Simulation summary

DFT (LDA) run on (100)-oriented PtPdSi surface [No. 119], t_film = 10.1 Å finished: density of states within about 0.2 eV of the Fermi level = 0.350 states/eV per atom